MgS7TeZn7 (space group P1, triclinic), neutral vacancy on the sulfur sublattice (site 5 of 7), 32-atom cell, chemical potentials of the pure elements
functional: r²SCAN-L
remark: doubtful: it includes the strain energy of another functional's geometry
defect formation energy: 3.53 eV

Mo3VS4Te4 (space group Imm2), neutral Te vacancy (next to 1 Mo and 2 V), 24-atom cell, from the pure elements
functional: DFT-HSE06
remark: doubtful: it includes the strain energy of another functional's geometry
defect formation energy: 1.31 eV

scandium hafnium zirconium nitride (Sc3Hf2ZrN6) (space group C2/m, monoclinic), neutral vacancy on the nitrogen sublattice (site 2 of 2), 36-atom cell, chemical potentials of the pure elements
functional: PET-OMat-S (machine-learned potential)
defect formation energy: 4.04 eV

barium zinc nitride (Ba4Zn4N) (space group I4/mmm, tetragonal), neutral zinc self-interstitial, 36-atom cell, chemical potentials of the pure elements
functional: DFT-PBEsol
defect formation energy: 0.39 eV